Relaxed structures from a DFT study of these cases:
- MoOCl4 adsorbed on W(110), with half a layer of O in threefold hollows (2×1)
- the reaction MoOCl4 → MoOCl3* + Cl* on W(110), with half a layer of O in threefold hollows (2×1)
- the reaction MoOCl4 → MoCl2* + O* + Cl* + Cl* (in which further bonds part too) on W(110), with half a layer of O in threefold hollows (2×1)

They can include metastable forms and reference structures, such as a clean host or a free molecule. Learned potentials proposed many of the starting structures, and made any amorphous part.

A slab (Cl4MoO9W64), relaxed in r2SCAN+rVV10 with the first 32 atoms held:
78
Lattice="10.9511 0 0 -3.6504 10.3248 0 0 0 27.5" pbc="T T F"
W 0.913 1.291 6
W 3.65 1.291 6
W 6.388 1.291 6
W 9.126 1.291 6
W 0 3.872 6
W 2.738 3.872 6
W 5.476 3.872 6
W 8.213 3.872 6
W -0.913 6.453 6
W 1.825 6.453 6
W 4.563 6.453 6
W 7.301 6.453 6
W -1.825 9.034 6
W 0.913 9.034 6
W 3.65 9.034 6
W 6.388 9.034 6
W 0 0 8.235
W 2.738 0 8.235
W 5.476 0 8.235
W 8.213 0 8.235
W -0.913 2.581 8.235
W 1.825 2.581 8.235
W 4.563 2.581 8.235
W 7.301 2.581 8.235
W -1.825 5.162 8.235
W 0.913 5.162 8.235
W 3.65 5.162 8.235
W 6.388 5.162 8.235
W -2.738 7.744 8.235
W 0 7.744 8.235
W 2.738 7.744 8.235
W 5.476 7.744 8.235
W 2.721 3.884 10.442
W 0.898 1.31 10.487
W 3.628 1.305 10.454
W 6.377 1.3 10.494
W 9.109 1.3 10.455
W -0.02 3.893 10.506
W 5.462 3.874 10.494
W 8.198 3.888 10.479
W 7.285 6.444 10.475
W -0.917 6.475 10.502
W 1.813 6.468 10.453
W 4.562 6.453 10.492
W 3.642 9.039 10.492
W 6.38 9.04 10.484
W -1.83 9.057 10.505
W 0.897 9.053 10.454
W 4.448 2.673 12.647
W 3.567 5.257 12.646
W 2.653 7.847 12.647
W 8.172 0.008 12.687
W 5.354 0.075 12.668
W 10.796 0.1 12.707
W 1.83 2.544 12.694
W 7.292 2.553 12.707
W 9.944 2.621 12.667
W 0.945 5.139 12.697
W 9.049 5.223 12.746
W 0.017 7.71 12.711
W 5.473 7.728 12.745
W 8.146 7.761 12.681
W -0.919 10.283 12.71
W 6.398 5.149 12.766
O 6.77 0.917 13.849
O 1.372 0.95 13.842
O 0.406 3.485 13.832
O 5.856 3.427 13.856
O -0.368 6.073 13.88
O 4.955 6.064 13.882
O 4.075 8.694 13.854
O -1.348 8.658 13.955
O 6.967 8.804 14.018
Cl 7.857 5.306 14.925
Mo 8.151 7.853 15.47
Cl -2.653 9.923 16.433
Cl -1.051 7.104 16.68
Cl 6.304 7.375 16.68

A slab (Cl4MoO9W64), relaxed in r2SCAN+rVV10 with the first 32 atoms held:
78
Lattice="10.9511 0 0 -3.6504 10.3248 0 0 0 27.5" pbc="T T F"
W 0.913 1.291 6
W 3.65 1.291 6
W 6.388 1.291 6
W 9.126 1.291 6
W 0 3.872 6
W 2.738 3.872 6
W 5.476 3.872 6
W 8.213 3.872 6
W -0.913 6.453 6
W 1.825 6.453 6
W 4.563 6.453 6
W 7.301 6.453 6
W -1.825 9.034 6
W 0.913 9.034 6
W 3.65 9.034 6
W 6.388 9.034 6
W 0 0 8.235
W 2.738 0 8.235
W 5.476 0 8.235
W 8.213 0 8.235
W -0.913 2.581 8.235
W 1.825 2.581 8.235
W 4.563 2.581 8.235
W 7.301 2.581 8.235
W -1.825 5.162 8.235
W 0.913 5.162 8.235
W 3.65 5.162 8.235
W 6.388 5.162 8.235
W -2.738 7.744 8.235
W 0 7.744 8.235
W 2.738 7.744 8.235
W 5.476 7.744 8.235
W 9.109 1.302 10.442
W 0.899 1.293 10.494
W 3.635 1.307 10.479
W 6.368 1.312 10.506
W -0.001 3.872 10.492
W 2.722 3.863 10.475
W 5.471 3.894 10.502
W 8.202 3.886 10.453
W -0.921 6.458 10.492
W 1.817 6.459 10.484
W 4.558 6.476 10.505
W 7.285 6.472 10.454
W -1.837 9.044 10.494
W 0.896 9.044 10.454
W 6.365 9.049 10.454
W 3.636 9.053 10.487
W 10.836 0.091 12.647
W 9.955 2.677 12.647
W 9.042 5.266 12.646
W 5.381 0.039 12.667
W 4.486 2.642 12.747
W 7.333 2.558 12.697
W 0.911 5.147 12.745
W 6.406 5.129 12.711
W 3.583 5.179 12.681
W 5.469 7.701 12.71
W -0.042 7.752 12.686
W 2.582 7.843 12.707
W 8.092 7.818 12.668
W -0.921 10.296 12.707
W 4.568 10.287 12.694
W 1.835 2.567 12.767
O 6.794 0.903 13.832
O -1.444 8.661 13.849
O 4.109 8.694 13.842
O 1.293 0.846 13.856
O 0.393 3.484 13.883
O 6.021 3.492 13.881
O -0.488 6.113 13.853
O 5.04 6.076 13.956
O 2.403 6.222 14.017
Cl 3.295 2.725 14.925
Mo 3.592 5.272 15.469
Cl 3.742 7.342 16.431
Cl 5.339 4.518 16.68
Cl 1.745 4.796 16.681

A slab (Cl4MoO9W64), relaxed in r2SCAN+rVV10 with the first 32 atoms held:
78
Lattice="10.9511 0 0 -3.6504 10.3248 0 0 0 27.5" pbc="T T F"
W 0.913 1.291 6
W 3.65 1.291 6
W 6.388 1.291 6
W 9.126 1.291 6
W 0 3.872 6
W 2.738 3.872 6
W 5.476 3.872 6
W 8.213 3.872 6
W -0.913 6.453 6
W 1.825 6.453 6
W 4.563 6.453 6
W 7.301 6.453 6
W -1.825 9.034 6
W 0.913 9.034 6
W 3.65 9.034 6
W 6.388 9.034 6
W 0 0 8.235
W 2.738 0 8.235
W 5.476 0 8.235
W 8.213 0 8.235
W -0.913 2.581 8.235
W 1.825 2.581 8.235
W 4.563 2.581 8.235
W 7.301 2.581 8.235
W -1.825 5.162 8.235
W 0.913 5.162 8.235
W 3.65 5.162 8.235
W 6.388 5.162 8.235
W -2.738 7.744 8.235
W 0 7.744 8.235
W 2.738 7.744 8.235
W 5.476 7.744 8.235
W 2.721 3.88 10.45
W 1.809 6.46 10.449
W 0.905 1.299 10.501
W 3.632 1.305 10.454
W 6.377 1.297 10.499
W 9.114 1.301 10.459
W -0.009 3.881 10.497
W 5.462 3.873 10.482
W 8.192 3.878 10.458
W -0.934 6.475 10.514
W 4.553 6.456 10.488
W 7.285 6.469 10.493
W -1.836 9.045 10.512
W 0.895 9.05 10.458
W 3.645 9.042 10.492
W 6.374 9.039 10.473
W 4.475 2.683 12.646
W 3.57 5.266 12.646
W 8.215 0.004 12.707
W 5.372 0.094 12.661
W 10.858 0.076 12.662
W 1.854 2.559 12.71
W 7.312 2.565 12.71
W 9.946 2.68 12.678
W 0.936 5.141 12.705
W 6.371 5.155 12.712
W 9.071 5.172 12.666
W 0.017 7.717 12.704
W 2.629 7.828 12.652
W 5.446 7.763 12.734
W -0.898 10.295 12.704
W 8.101 7.843 12.764
O 1.346 0.921 13.847
O 6.802 0.92 13.849
O 4.006 8.693 13.847
O 0.445 3.48 13.859
O 5.918 3.476 13.865
O -0.44 6.06 13.867
O 4.962 6.069 13.874
O -1.295 8.671 13.897
O 7.851 5.93 14.127
Cl 6.849 8.443 14.913
Mo 7.856 6.2 16.015
Cl 8.614 4.1 16.36
Cl -1.52 7.411 17.025
Cl 5.948 6.137 17.165

A slab (Cl4MoO9W64), relaxed in r2SCAN+rVV10 with the first 32 atoms held:
78
Lattice="10.9511 0 0 -3.6504 10.3248 0 0 0 27.5" pbc="T T F"
W 0.913 1.291 6
W 3.65 1.291 6
W 6.388 1.291 6
W 9.126 1.291 6
W 0 3.872 6
W 2.738 3.872 6
W 5.476 3.872 6
W 8.213 3.872 6
W -0.913 6.453 6
W 1.825 6.453 6
W 4.563 6.453 6
W 7.301 6.453 6
W -1.825 9.034 6
W 0.913 9.034 6
W 3.65 9.034 6
W 6.388 9.034 6
W 0 0 8.235
W 2.738 0 8.235
W 5.476 0 8.235
W 8.213 0 8.235
W -0.913 2.581 8.235
W 1.825 2.581 8.235
W 4.563 2.581 8.235
W 7.301 2.581 8.235
W -1.825 5.162 8.235
W 0.913 5.162 8.235
W 3.65 5.162 8.235
W 6.388 5.162 8.235
W -2.738 7.744 8.235
W 0 7.744 8.235
W 2.738 7.744 8.235
W 5.476 7.744 8.235
W 9.106 1.305 10.445
W 7.285 6.459 10.435
W 6.37 9.044 10.446
W 0.905 1.298 10.486
W 3.647 1.303 10.48
W 6.373 1.3 10.524
W -0.013 3.879 10.479
W 2.726 3.877 10.461
W 5.476 3.885 10.496
W 8.203 3.887 10.458
W -0.926 6.459 10.494
W 1.806 6.467 10.491
W 4.547 6.466 10.514
W -1.841 9.043 10.473
W 0.902 9.049 10.479
W 3.635 9.051 10.502
W 10.843 0.103 12.644
W 9.938 2.682 12.631
W 8.108 7.83 12.633
W 2.716 0.01 12.716
W 5.409 0.014 12.739
W 7.324 2.544 12.709
W 1.793 2.587 12.687
W 4.448 2.695 12.719
W 6.433 5.13 12.697
W 0.905 5.158 12.723
W 3.598 5.151 12.687
W 9.059 5.296 12.664
W 5.484 7.704 12.691
W -0.052 7.767 12.737
W 4.588 10.28 12.684
W 2.571 7.826 12.782
O 1.278 0.947 13.828
O 0.419 3.474 13.85
O 5.047 6.049 13.839
O -1.511 8.699 13.839
O 6.911 0.902 13.859
O 5.976 3.504 13.875
O 4.164 8.654 13.866
O -0.467 6.091 13.983
O 2.402 6.059 14.025
Cl 4.177 0.948 14.672
Mo 1.081 7.132 15.214
Cl 1.063 5.158 16.406
Cl -0.525 8.167 16.401
Cl 2.707 8.153 16.385

A slab (Cl4MoO9W64), relaxed in r2SCAN+rVV10 with the first 32 atoms held:
78
Lattice="10.9511 0 0 -3.6504 10.3248 0 0 0 27.5" pbc="T T F"
W 0.913 1.291 6
W 3.65 1.291 6
W 6.388 1.291 6
W 9.126 1.291 6
W 0 3.872 6
W 2.738 3.872 6
W 5.476 3.872 6
W 8.213 3.872 6
W -0.913 6.453 6
W 1.825 6.453 6
W 4.563 6.453 6
W 7.301 6.453 6
W -1.825 9.034 6
W 0.913 9.034 6
W 3.65 9.034 6
W 6.388 9.034 6
W 0 0 8.235
W 2.738 0 8.235
W 5.476 0 8.235
W 8.213 0 8.235
W -0.913 2.581 8.235
W 1.825 2.581 8.235
W 4.563 2.581 8.235
W 7.301 2.581 8.235
W -1.825 5.162 8.235
W 0.913 5.162 8.235
W 3.65 5.162 8.235
W 6.388 5.162 8.235
W -2.738 7.744 8.235
W 0 7.744 8.235
W 2.738 7.744 8.235
W 5.476 7.744 8.235
W 0.906 1.305 10.498
W 3.632 1.305 10.458
W 6.378 1.301 10.496
W 9.11 1.303 10.452
W -0.009 3.875 10.49
W 2.724 3.885 10.46
W 5.455 3.888 10.508
W 8.197 3.882 10.452
W -0.925 6.466 10.492
W 1.817 6.461 10.457
W 4.551 6.457 10.503
W 7.279 6.467 10.464
W -1.84 9.048 10.514
W 0.903 9.041 10.454
W 3.648 9.043 10.499
W 6.38 9.052 10.478
W 8.188 0.003 12.697
W 5.363 0.073 12.652
W 10.824 0.109 12.698
W 1.829 2.541 12.704
W 7.309 2.567 12.713
W 9.936 2.638 12.657
W 4.457 2.672 12.67
W 0.904 5.119 12.694
W 6.427 5.146 12.695
W 3.532 5.215 12.69
W 9.015 5.263 12.657
W 0.019 7.721 12.683
W 2.636 7.823 12.682
W 5.463 7.756 12.724
W 8.153 7.781 12.706
W -0.894 10.299 12.706
O 6.783 0.926 13.843
O 0.403 3.463 13.846
O 5.888 3.498 13.849
O -0.49 6.057 13.838
O 1.38 0.929 13.865
O -1.302 8.652 13.856
O 4.06 8.71 13.86
O 5.135 6.069 13.993
Cl 6.928 8.665 14.663
Cl 2.486 6.039 14.897
Mo 4.83 5.734 15.948
Cl 7.094 5.324 16.141
Cl 4.169 3.77 16.89
O 4.654 7.052 16.927

A slab (O8W64), relaxed in r2SCAN+rVV10 with the first 32 atoms held:
72
Lattice="10.9511 0 0 -3.6504 10.3248 0 0 0 27.5" pbc="T T F"
W 0.913 1.291 6
W 3.65 1.291 6
W 6.388 1.291 6
W 9.126 1.291 6
W 0 3.872 6
W 2.738 3.872 6
W 5.476 3.872 6
W 8.213 3.872 6
W -0.913 6.453 6
W 1.825 6.453 6
W 4.563 6.453 6
W 7.301 6.453 6
W -1.825 9.034 6
W 0.913 9.034 6
W 3.65 9.034 6
W 6.388 9.034 6
W 0 0 8.235
W 2.738 0 8.235
W 5.476 0 8.235
W 8.213 0 8.235
W -0.913 2.581 8.235
W 1.825 2.581 8.235
W 4.563 2.581 8.235
W 7.301 2.581 8.235
W -1.825 5.162 8.235
W 0.913 5.162 8.235
W 3.65 5.162 8.235
W 6.388 5.162 8.235
W -2.738 7.744 8.235
W 0 7.744 8.235
W 2.738 7.744 8.235
W 5.476 7.744 8.235
W 0.913 1.293 10.48
W 3.632 1.307 10.467
W 6.372 1.298 10.49
W 9.106 1.289 10.463
W -0.015 3.887 10.489
W 2.72 3.883 10.451
W 5.465 3.879 10.497
W 8.197 3.882 10.478
W -0.936 6.476 10.492
W 1.804 6.467 10.476
W 4.553 6.466 10.497
W 7.29 6.461 10.467
W -1.833 9.044 10.506
W 3.635 9.041 10.5
W 6.375 9.043 10.464
W 0.89 9.051 10.462
W 9.993 2.594 12.606
W 0.922 5.136 12.639
W 5.381 0.1 12.653
W 10.864 0.093 12.671
W 1.797 2.593 12.691
W 7.299 2.568 12.731
W 4.473 2.69 12.66
W 3.538 5.24 12.675
W 6.349 5.182 12.687
W 9.038 5.206 12.726
W 0.01 7.735 12.711
W 5.49 7.732 12.721
W 8.123 7.788 12.669
W 2.643 7.857 12.674
W -0.893 10.316 12.721
W 4.576 10.298 12.716
O 6.834 0.893 13.866
O 1.333 0.954 13.863
O 5.904 3.532 13.855
O 8.784 3.498 13.894
O -0.396 6.063 13.856
O 4.953 6.092 13.862
O -1.42 8.652 13.852
O 4.072 8.652 13.87

A slab (Cl4MoO9W64, net moment 0.8 μB), relaxed in r2SCAN+rVV10 with the first 32 atoms held:
78
Lattice="10.9511 0 0 -3.6504 10.3248 0 0 0 27.5" pbc="T T F"
W 0.913 1.291 6
W 3.65 1.291 6
W 6.388 1.291 6
W 9.126 1.291 6
W 0 3.872 6
W 2.738 3.872 6
W 5.476 3.872 6
W 8.213 3.872 6
W -0.913 6.453 6
W 1.825 6.453 6
W 4.563 6.453 6
W 7.301 6.453 6
W -1.825 9.034 6
W 0.913 9.034 6
W 3.65 9.034 6
W 6.388 9.034 6
W 0 0 8.235
W 2.738 0 8.235
W 5.476 0 8.235
W 8.213 0 8.235
W -0.913 2.581 8.235
W 1.825 2.581 8.235
W 4.563 2.581 8.235
W 7.301 2.581 8.235
W -1.825 5.162 8.235
W 0.913 5.162 8.235
W 3.65 5.162 8.235
W 6.388 5.162 8.235
W -2.738 7.744 8.235
W 0 7.744 8.235
W 2.738 7.744 8.235
W 5.476 7.744 8.235
W 7.306 6.459 10.449
W 6.372 9.054 10.434
W 0.905 1.29 10.476
W 3.628 1.313 10.506
W 6.364 1.314 10.485
W 9.1 1.303 10.456
W 0.005 3.866 10.493
W 2.735 3.863 10.503
W 5.464 3.891 10.514
W 8.207 3.883 10.458
W -0.926 6.461 10.459
W 1.816 6.462 10.479
W 4.563 6.49 10.468
W -1.822 9.033 10.485
W 0.909 9.045 10.471
W 3.631 9.05 10.507
W 10.839 0.082 12.61
W 9.995 2.627 12.634
W 0.914 5.168 12.621
W 8.119 7.788 12.629
W 5.366 0.127 12.699
W 7.295 2.569 12.718
W 6.355 5.182 12.652
W 9.074 5.221 12.7
W 3.552 5.28 12.74
W -0.005 7.693 12.722
W 5.508 7.739 12.661
W 2.689 7.801 12.717
W -0.946 10.251 12.672
W 4.557 10.296 12.698
W 4.467 2.637 12.846
W 1.787 2.538 12.86
O 1.328 0.725 13.848
O 8.682 3.551 13.849
O -1.444 8.614 13.818
O 6.864 0.927 13.883
O 5.978 3.535 13.878
O -0.444 6.061 13.872
O 5.099 6.168 13.855
O 4.178 8.67 13.856
O 3.213 2.473 14.416
Cl 1.436 8.754 14.624
Cl 0.398 3.144 14.879
Mo 2.657 4.301 14.952
Cl 4.527 4.543 16.213
Cl 1.547 5.793 16.31

A slab (Cl4MoO9W64), relaxed in r2SCAN+rVV10 with the first 32 atoms held:
78
Lattice="10.9511 0 0 -3.6504 10.3248 0 0 0 27.5" pbc="T T F"
W 0.913 1.291 6
W 3.65 1.291 6
W 6.388 1.291 6
W 9.126 1.291 6
W 0 3.872 6
W 2.738 3.872 6
W 5.475 3.872 6
W 8.213 3.872 6
W -0.913 6.453 6
W 1.825 6.453 6
W 4.563 6.453 6
W 7.301 6.453 6
W -1.825 9.034 6
W 0.913 9.034 6
W 3.65 9.034 6
W 6.388 9.034 6
W 0 0 8.235
W 2.738 0 8.235
W 5.476 0 8.235
W 8.213 0 8.235
W -0.913 2.581 8.235
W 1.825 2.581 8.235
W 4.563 2.581 8.235
W 7.301 2.581 8.235
W -1.825 5.162 8.235
W 0.913 5.162 8.235
W 3.65 5.162 8.235
W 6.388 5.162 8.235
W -2.738 7.744 8.235
W 0 7.744 8.235
W 2.738 7.744 8.235
W 5.475 7.744 8.235
W 3.645 1.303 10.446
W 2.722 3.882 10.439
W 0.913 1.324 10.49
W 6.379 1.305 10.478
W 9.128 1.312 10.477
W -0.014 3.894 10.483
W 5.474 3.861 10.469
W 8.206 3.887 10.465
W 4.54 6.443 10.457
W -0.934 6.467 10.513
W 1.811 6.478 10.484
W 7.295 6.463 10.493
W 0.903 9.049 10.475
W 3.628 9.039 10.487
W 6.379 9.048 10.472
W -1.85 9.06 10.525
W 4.477 2.671 12.643
W 3.605 5.193 12.628
W 5.394 7.673 12.624
W 4.479 10.254 12.64
W 2.721 0.013 12.68
W 5.351 0.067 12.7
W 7.3 2.531 12.686
W 1.838 2.582 12.673
W 9.929 2.737 12.724
W 6.387 5.138 12.719
W 0.928 5.178 12.725
W 9.099 5.222 12.717
W -0.075 7.776 12.701
W 10.845 0.082 12.758
W 2.62 7.804 12.778
W 8.023 7.911 12.849
O 4.988 6.033 13.849
O 6.853 0.936 13.856
O 1.443 0.968 13.857
O 5.917 3.431 13.855
O 0.524 3.546 13.875
O -0.416 6.112 13.887
O 2.351 6.07 13.904
O -1.39 8.723 13.902
O 4.291 8.69 14.028
Cl 7.829 5.964 14.684
Cl 1.439 8.803 14.71
Mo 6.214 9.107 14.699
Cl 9.813 1.286 14.93
Cl 7.367 8.894 16.64

A slab (Cl4MoO9W64), relaxed in r2SCAN+rVV10 with the first 32 atoms held:
78
Lattice="10.9511 0 0 -3.6504 10.3248 0 0 0 27.5" pbc="T T F"
W 0.913 1.291 6
W 3.65 1.291 6
W 6.388 1.291 6
W 9.126 1.291 6
W 0 3.872 6
W 2.738 3.872 6
W 5.476 3.872 6
W 8.213 3.872 6
W -0.913 6.453 6
W 1.825 6.453 6
W 4.563 6.453 6
W 7.301 6.453 6
W -1.825 9.034 6
W 0.913 9.034 6
W 3.65 9.034 6
W 6.388 9.034 6
W 0 0 8.235
W 2.738 0 8.235
W 5.476 0 8.235
W 8.213 0 8.235
W -0.913 2.581 8.235
W 1.825 2.581 8.235
W 4.563 2.581 8.235
W 7.301 2.581 8.235
W -1.825 5.162 8.235
W 0.913 5.162 8.235
W 3.65 5.162 8.235
W 6.388 5.162 8.235
W -2.738 7.744 8.235
W 0 7.744 8.235
W 2.738 7.744 8.235
W 5.476 7.744 8.235
W 9.104 1.312 10.444
W 6.375 9.054 10.442
W 0.904 1.287 10.475
W 3.621 1.312 10.5
W 6.358 1.312 10.48
W 0.002 3.866 10.499
W 2.733 3.865 10.508
W 5.459 3.892 10.509
W 8.201 3.882 10.465
W -0.924 6.466 10.473
W 1.822 6.467 10.481
W 4.556 6.492 10.486
W 7.302 6.464 10.452
W -1.82 9.031 10.491
W 0.917 9.037 10.454
W 3.648 9.062 10.478
W 5.397 0.075 12.642
W 10.865 0.083 12.612
W 9.98 2.611 12.645
W 0.947 5.123 12.64
W 8.116 7.779 12.639
W 7.279 2.577 12.716
W 6.362 5.192 12.655
W 9.059 5.202 12.701
W 3.591 5.282 12.717
W 0.026 7.682 12.702
W 5.493 7.754 12.675
W -0.885 10.216 12.685
W 4.568 10.313 12.676
W 1.758 2.515 12.849
W 4.46 2.649 12.808
W 2.642 7.829 12.761
O -0.436 6.053 13.841
O -1.397 8.578 13.819
O 1.38 0.701 13.85
O 6.82 0.897 13.851
O 5.947 3.542 13.87
O 8.659 3.54 13.86
O 5.077 6.161 13.855
O 4.203 8.757 13.867
O 3.174 2.672 14.393
Cl 0.279 2.973 14.854
Cl 2.38 6.938 15.034
Mo 2.409 4.345 15.052
Cl 4.392 4.609 16.18
Cl 1.248 4.92 16.978
